First-principles data

hydroxylated ($\bar{1}$11) surface of monoclinic HfO$_{2}$ with 2.3 terminal and 2.3 bridging OH groups per nm², surface Hf atom (bonded to 6 O, and to Br of the adsorbate; 2.0 Å below the adsorbate-free surface's top heavy atom) beside reacted HBr (split into Br (on Hf) and H (on O)), at a coverage of 0.76/nm²; r²SCAN+rVV10 (remark: other products may be lower); minimum bond distance r$_{min}$(Hf–O) 2.06 Å; d$_{max}$(Hf–O) 2.21 Å; Hf(surface)-Br(adsorbate) bond distance 2.75 Å